DFT results

Formula	Method	Remark	Log10 of an upper bound on the high-pressure rate constant in s⁻¹ (200 °C)	Log10 of an upper bound on the high-pressure rate constant in s⁻¹ (300 °C)	Log10 of an upper bound on the high-pressure rate constant in s⁻¹ (400 °C)
gas-phase reaction SiCl3(NEt2) → SiCl2(NEt2) + Cl	a collision-limit estimate on PBE0-D3(BJ)	not checked against measurements	-32.3	-23.7	-17.6
the gas-phase reaction AuCl(NMe3) → AuCl + NMe3	a collision-limit estimate on ωB97M(2)//PBE0-D3(BJ)	not checked against measurements	-5.4	-1.3	1.6
gas-phase reaction [TaH5]2 → 2 TaH5	a collision-limit estimate on ωB97M-V//PBE0-D3(BJ)	not checked against measurements	-12.9	-7.5	-3.6
the gas-phase reaction SiMe3(NHSiMe3) → SiMe2(NHSiMe3) + Me	a collision-limit estimate on CCSD(T)//PBE0-D3(BJ)	not checked against measurements	-23.4	-16.0	-10.9
gas-phase reaction TiCl3Br → TiCl3 + Br	a collision-limit estimate on ωB97M-V//PBE0-D3(BJ)	not checked against measurements; unsure, as CCSD(T) disagrees	-13.4	-8.2	-4.5
gas-phase reaction [Zn(NHMe)2]2 → 2 Zn(NHMe)2	a collision-limit estimate on ωB97M-V//PBE0-D3(BJ)	not checked against measurements	3.4	6.2	8.1
gas-phase reaction AsMe2(SMe) → AsMe2 + SMe	a collision-limit estimate on CCSD(T)//PBE0-D3(BJ)	not checked against measurements	-9.8	-5.0	-1.6
the gas-phase reaction BCl2(OMe) → BCl(OMe) + Cl	a collision-limit estimate on PBE0-D3(BJ)	not checked against measurements	-37.4	-27.9	-21.2